[r2SCAN shifted to the HSE06 gap] MgZrNi2Sb2 in I-42d: ordinary refractive index at 589 nm = 4.53, refractive index along the c axis at 589 nm = 3.96
[r2SCAN] SrCaCu2Zn2 in P-3m1: g(EF) = 0.51 per eV per atom